Simulation summary

With HSE06 with spin–orbit coupling, we obtain for n-type conduction in C₆H₁₂Li₂O₁₂S₂ (No. 2) (remark: The electrons are so heavy that they may hop rather than move in bands, which the calculation assumes) a Seebeck coefficient at 600 K and a carrier concentration of 1e+18 cm⁻³ of -747 uV/K, a Seebeck coefficient at 600 K and a carrier concentration of 1e+19 cm⁻³ of -548 uV/K, a Seebeck coefficient at 600 K and a carrier concentration of 1e+20 cm⁻³ of -349 uV/K and a Seebeck coefficient at 600 K and a carrier concentration of 1e+21 cm⁻³ of -141 uV/K.